Calculated properties

crystal  system  theory  remark  result
α-Al₂O₃  nitrogen-nitrogen pair (N_O–N_O), charge +2, spin 1, about C1 symmetry, nucleus: N with 1 N at 1.28 Å and 3 Al at 2.01 to 2.12 Å, part of the defect, 1.28 Å from the atom with the most spin  r²SCAN on HSE06 geometries  in a test radical the isotropic part was over 25% off the all-electron value  ¹⁴N Fermi contact hyperfine constant 18.1 MHz; dipolar hyperfine coupling T of ¹⁴N (A∥ = A_iso + 2T) -11.0 MHz
amorphous SiO₂ surface with 4.1 OH groups per nm²  band of the symmetric C-H stretch of CH3 bonded to N (3 modes per cell) at the reacting site before the step O-H* + O-Hf(NEtMe)3* → (O)2Hf(NEtMe)2* + HNEtMe (earlier: Hf(NEtMe)4 binds at O-H and loses NEtMe as HNEtMe), 1.5 nm² per periodic cell  PBEsol  not checked against measurements; one small patch, and a learned potential made the glass; rough, from few k-points  total in-plane IR intensity per cell (both components added) 210 km/mol
AlEt3 adsorbed on hydroxylated anatase TiO2(001), with 4.7 terminal OH per nm²  adsorbed without dissociation, 0.78/nm²  r²SCAN+rVV10  the real surface's reconstruction is left out  adsorbate net charge from Bader analysis 0.06 e; vacuum energy level shift on adsorption 0.22 eV
AlH₂ adsorbate on Pt(111)  -  rev-vdW-DF2  a bond is so stretched that an adsorbate may be little more than its pieces  q_ads (Bader) 1.37 e; ΔWF on adsorption, 1.29 nm² per adsorbate -0.60 eV; highest unscaled harmonic adsorbate frequency ω_max 1958 cm^-1
a-InZnO (In:Zn = 1:3)  Zn atom (bonded to 4 O at 1.92 to 2.06 Å), defect-free, melt-quenched sample 1  LAK on r²SCAN geometries  such values missed their lab check; a learned potential made the glass  C_Q (e²qQ/h) of ⁶⁷Zn 14.7 MHz
InGaZnO₄ with an amorphous structure  O atom (bonded to 2 In and 1 Zn; 3.71 Å from the defect) at an O vacancy (charge 0; the missing O was bonded to 2 In and 1 Zn; nearest metals In at 1.7 Å, In at 2.0 Å, Zn at 2.6 Å, Ga at 3.4 Å and Ga at 3.7 Å)  r²SCAN  such values missed their lab check; a learned potential made the glass  C_Q(¹⁷O) 5.01 MHz; quadrupolar asymmetry 0.39
bare W(110) surface versus an amorphous Si₃N₄ surface with 4.3 NH₂ per nm² and 4.3 NH per nm²  initial uptake of tricarbonyl(cycloheptatriene)molybdenum after the inhibitor trimethoxy(propyl)silane (100 Pa; a layer with a one-molecule gap in each cell wherever it stays), gas-phase precursor at a pressure of 10 Pa  transition-state theory on optB88-vdW//r²SCAN+rVV10 (no better than guessing on published processes)  r2SCAN+rVV10 missed its lab check on sticking probabilities; first steps on ideal surfaces, not a film's selectivity; one patch of a glass that a learned potential made; the slab has a lower form; this approach missed its lab check on selectivity  log10 uptake rate on W(110) minus log10 uptake rate on Si₃N₄ at 150 °C 12.3
Ge substituting for Cu at the Σ5 (210)[001] symmetric tilt grain boundary in fcc Cu  one Ge atom per 0.14 nm² of boundary, pulled along its normal at 0 K with the lateral lattice held, 30-site bicrystal 3.6 Å across at its narrowest with boundaries 12 Å apart  PBEsol  not checked against measurements; a rearranged structure's, as its atoms slid first; usually a few % past an instability  ideal tensile strength (maximum normal stress) 16.8 GPa
pristine Mo(110) against AlN(0001) whose top-layer Al atoms carry NH₂ (75%) or NH₃ (25%)  initial uptake of MoCl5 after the inhibitor (dimethylamino)trimethylsilane (100 Pa; a full layer wherever it stays), gas-phase precursor at a pressure of 10 Pa  transition-state theory on rev-vdW-DF2//r²SCAN+rVV10 (no better than guessing on published processes)  this method missed its lab check on sticking probabilities; first steps on ideal surfaces, not a film's selectivity; this approach missed its lab check on selectivity; uptake on AlN may be too low; uptake on Mo(110) may be too high  log10 uptake rate on Mo(110) minus log10 uptake rate on AlN at 250 °C 4.6; log10 uptake rate on Mo(110) minus log10 uptake rate on AlN at 400 °C 4.7; log10 uptake rate on Mo(110) minus log10 uptake rate on AlN at 550 °C 4.7
layered hexagonal (held flat) GaN with Sc on 33.3% of the cation sites  clamped to the wurtzite phase's (0001) plane at 0% biaxial strain, one quasi-random Ga32Sc16N48 cell  PBEsol  not checked against measurements  ΔE relative to the wurtzite film 300.1 meV per formula unit
β-Si₃N₄(0001) covered with NH₂ (6.0 nm⁻²) and NH (6.0 nm⁻²)  band of the C-H stretch of CH3 bonded to N (mixed with the antisymmetric C-H stretch of CH3 bonded to N; the 2nd highest in wavenumber of 3 such; 3 modes per cell) at the reacting site after the step N-H* + Hf(NMe2)4 → N-Hf(NMe2)3* + HNMe2, 1.5 nm² per periodic cell  PBEsol  not checked against measurements; the product may have lower forms  absolute IR intensity A per cell (E-field perpendicular to the surface) 70 km/mol
freestanding HfO₂ membrane with (011) faces and 5 cation layers, derived from the centrosymmetric Pbcn polymorph  bare slab, Miller indices for a 4.9 × 5.7 × 5.2 Å cell  r²SCAN+rVV10  not checked against measurements; it may have no barrier to the lower form; only metastable; the k-mesh can miss a band edge  average bulk-based EA of the two surfaces 1.49 eV
SiH₂I₂ on θ = 0.25 ML O (hcp hollows, 2×2) on Ru(0001)  adsorbed without dissociation, 0.99/nm²  r²SCAN+rVV10  at best metastable, as a reacted form is lower in r2SCAN+rVV10  closest bonding distance of adsorbate I to surface Ru 2.68 Å; closest bonding distance of adsorbate Si to surface O 1.81 Å; maximum adsorption-induced I–Si bond length change 0.318 Å; maximum adsorption-induced Si–H bond length change 0.008 Å
SiO2 on Si(001) (model 2)  Si dangling bond (backed by three Si, a centre of the Pb family) near the interface, 1.2 Å into the Si from interface 2, total charge 0, reaction: Si-H + H2O → Si-OH + H2  HISS  one path at one site in one model; a route with other bond changes is lower; not checked against measurements  saddle-point energy measured from the neutral passivated site and a gas-phase H₂O molecule at infinite separation 2.52 eV
WCl6 adsorbed on bare NiAl(110)  coverage 1.08 per nm², reacted: split into WCl4 (on Al and Ni) and 2 × Cl (on Al and Ni), 2 W-Cl bonds opened  r²SCAN+rVV10  this method missed its lab check; other products may be lower  reactive adsorption energy from the gas (negative if exothermic) -3.71 eV
the gas-phase dissociative electron attachment e⁻ + TaF2Cl3 → TaF2Cl2⁻ + Cl  -  CCSD(T)//ωB97X-D3(BJ)  not checked against measurements  minimum energy thermochemically required for the reaction at 0 K 1.90 eV
Sc/Cl co-substituted polar orthorhombic ZrO₂, Sc at 3.12% of the cation sublattice and Cl at 1.56% of the anion sublattice  zero pressure, one Zr₃₁ScO₆₃Cl SQS  r²SCAN+rVV10  not checked against measurements  lattice parameter a 5.284 Å; lattice parameter b 5.073 Å; lattice parameter c 5.093 Å
isolated system of one neutral lithium atom and one neutral silicon atom  lowest electronic state found, relative to the separated-atom limit  scalar-relativistic PBE0  not checked against measurements  interatomic potential at 0.05 Å 8691.6 eV; interatomic potential at 0.07 Å 5573.3 eV; interatomic potential at 0.1 Å 3339.4 eV; interatomic potential at 0.125 Å 2353.4 eV; interatomic potential at 0.15 Å 1735.8 eV; interatomic potential at 0.2 Å 1044.6 eV
SiBrCl₃_ads → SiCl₃_ads + Br_ads on silicon-terminated TiSi₂(111) with the C54 structure  -  RPBE//rev-vdW-DF2  -  energy of the activated complex relative to the reactant in the gas phase 0.94 eV
reaction Co(acac)3* → Co(CH3C(O)CHC(CH2)O)(acac)2* + H* on Co/Si-terminated CoSi(100)  acac: acetylacetonate  r²SCAN+rVV10//rev-vdW-DF2  this method puts whole depositions too far uphill; the slab's lower magnetic state isn't used  energy of reaction with all species adsorbed separately -1.03 eV
the reaction COH* → CO* + H* on Mo(321)  -  harmonic transition-state theory on rev-vdW-DF2  this method missed its lab check on barriers  log10(k_1/s⁻¹), forward step, T = 200 °C 9.5; log10(k_1/s⁻¹), forward step, T = 300 °C 10.1; log10(k_1/s⁻¹), forward step, T = 400 °C 10.6; log10 of the site-normalized backward rate constant in s⁻¹ at unit coverages, 300 °C -1.8
stepped Si(001)-(2×1) with rebonded SB steps, H-terminated except at the reaction site  reaction SiHCl3(g) → SiHCl2* + Cl* (dissociative adsorption) at two neighbouring rebonded atoms at a step's foot (bare Si and bare Si), in-plane supercell area 4.73 nm²  transition-state theory on RPBE//r²SCAN+rVV10  r2SCAN+rVV10 missed its lab check on barriers; a barrierless path may exist; a lower path may exist  log rate (base 10, s⁻¹ per free site) with the gas at 1 Torr as the initial state, at 400 °C -1.9; log rate (base 10, s⁻¹ per free site) with the gas at 1 Torr as the initial state, at 600 °C -1.0; log rate (base 10, s⁻¹ per free site) with the gas at 1 Torr as the initial state, at 800 °C -0.3; log rate (base 10, s⁻¹ per free site) with the gas at 1 Torr as the initial state, at 1000 °C 0.1
lone C adatom on the bare (001) facet of tetragonal W₂N (isotypic with β-Mo₂N)  -  transition-state theory on rev-vdW-DF2  the same calculation in r2SCAN+rVV10 missed its lab check on barriers; the adatom is metastable, as it's lower once it enters or rearranges the surface; the surface is metastable, as it has a lower form  hopping rate per path in the easiest direction at 25 °C 1.2e-12 s⁻¹; hopping rate per path in the easiest direction at 100 °C 1.2e-07 s⁻¹; hopping rate per path in the easiest direction at 250 °C 0.058 s⁻¹; hopping rate per path in the easiest direction at 400 °C 82 s⁻¹
a-GaZnO (Ga:Zn = 5:1)  O atom (bonded to 3 Ga at 1.83 to 1.95 Å), defect-free, melt-quenched sample 2  HSE06 on r²SCAN geometries  such values missed their lab check; a learned potential made the glass  C_Q(¹⁷O) 4.55 MHz